{"compound": "Zr3Nb2C4", "space_group": "C2/m", "method": "GGA-PBEsol", "density of states within about 0.2 eV of the Fermi level [states/eV per atom]": 0.297}
{"compound": "Pt3Pd2Cu", "space_group": "P-3m1", "system": "at 3 GPa", "method": "vdW-DF-C09", "density of states within about 0.2 eV of the Fermi level [states/eV per atom]": 1.510}